First-principles data

- polar orthorhombic (Pca21) HfO2 with Sc on 6.25% of the cation sites and compensating vacancies on 1.56% of the O sites, (111) film at -1% biaxial strain, one quasi-random Hf30Sc2O63 cell: r2SCAN+rVV10 average Bader charge of Sc 2.11 e, average Bader charge of Hf 2.73 e, average Bader charge of O -1.36 e